When Ti₄SiC₂S (space group P-6m2, hexagonal) is calculated with PET-OMAD-S (machine-learned potential), the frequency of the lowest Γ-point optical mode (negative values denote imaginary frequencies) is 139.8 cm^-1.

We ran HSE06 hybrid DFT on substitutional Si on the As site (site 2 of 3) in In₅AlN₃As₃ (space group Cm, monoclinic) (1/9 substitution) and found that its ΔE_sub is 1.76 eV.

When a two-dimensional (2D) nanosheet of CoCl₃ (space group C2/m, monoclinic) (3-layer-thick film) is calculated with r2SCAN+rVV10, the ⟨dNN⟩ is 2.238 Å, the out-of-plane distance between the outermost atoms is 13.83 Å and the average spacing between adjacent layers is 5.649 Å.

When a neutral Y vacancy (6-fold site) in Y3Si2 (space group P4/mbm) (30-atom cell, Y-rich) is calculated with DFT-LDA, the formation enthalpy is 3.30 eV.